[hybrid DFT (HSE06)] MgCdCu3Ga (P63mc): theoretical band gap E_g = 0.00 eV
[DD-PBE0] InAl11O17 (P63/mmc), +2% biaxial strain in the (10-10) plane, other dimensions held: theoretical band gap E_g = 6.03 eV
[hybrid DFT (HSE06)] TiZr2HfN4 (No. 5): theoretical band gap E_g = 0.00 eV
[DFT (LDA)] C4Cl4S3 (No. 2), (001) in-plane biaxial strain of +0.75%: theoretical band gap E_g = 1.69 eV
[MN15] Bi2Ge2S7 (No. 12): theoretical band gap E_g = 2.85 eV
[MVS] Co2C (No. 58), under uniaxial strain of +0.8% in the [001] direction: theoretical band gap E_g = 0.00 eV
[DFT (r2SCAN)] Zr2NbWN4 (C2/m): theoretical band gap E_g = 0.00 eV
[SCAN] La2C2P4ClF (No. 6): theoretical band gap E_g = 0.23 eV
[optB88-vdW] L12 TiPd3 (Pm-3m), +1.2% biaxial strain in the (111) plane: theoretical band gap E_g = 0.00 eV
[hybrid DFT (HSE06)] GaPd3Ca2 (No. 166): theoretical band gap E_g = 0.00 eV
[hybrid DFT (HSE06)] SnCaC2O6 (No. 148), (0001) in-plane biaxial strain of +1.5%: theoretical band gap E_g = 4.90 eV
[hybrid DFT (HSE06)] Al3InBP5 (No. 160): theoretical band gap E_g = 1.08 eV